DFT results

With rev-vdW-DF2 on r²SCAN+rVV10 geometries, we obtain for the reaction Si-O + H2 → Si-H + H-O of one molecule with one Si-O bond in compacted SiO<sub>2</sub> glass (reaction at the bond whose TS lies lowest of those examined) (remark: barely checked against measurements; the glass is a bond-switching model; probably about 0.2 eV too low, to judge by coupled cluster on molecules) an activation barrier (from the molecule's lowest state beside the bond) of 1.71 eV.